Computed values

Sn$_{4}$CuPd$_{3}$Sr$_{2}$ in P-4m2, #115 by r2SCAN meta-GGA → interband ε2 (0.5 eV) 72, interband ε2 (0.75 eV) 39, interband ε2 (1 eV) 25, interband ε2 (1.25 eV) 24, interband ε2 (1.5 eV) 20, interband ε2 (2 eV) 8.6